Computed values

B11 TiAg in P4/nmm | PBEsol | density of states within about 0.2 eV of the Fermi level: 0.470 states/eV per atom
Co2 Ru1 Si6 in P-3m1 | PBEsol | density of states within about 0.2 eV of the Fermi level: 0.351 states/eV per atom | shear modulus (Hill average): 58.59 GPa | Young's modulus (Hill average): 159.4 GPa | elastic constant C11: 262.0 GPa | elastic constant C12: 155.0 GPa | elastic constant C13: 146.1 GPa